Simulation summary

Pb2Zr2Ni3O8 (I4/mmm) by PBEsol -> magnetic moment per atom 0.0 μ_B/atom
CoAuLa2Sb4 (P-4m2), biaxially strained by +1.5% in the (001) plane, cell otherwise fixed by LDA -> magnetic moment per atom 0.2 μ_B/atom
NiCo4Hf5 (P4/mmm), +3% (001) biaxial strain by LDA -> magnetic moment per atom 0.0 μ_B/atom
CoRh (R-3m) by RPBE -> magnetic moment per atom 1.2 μ_B/atom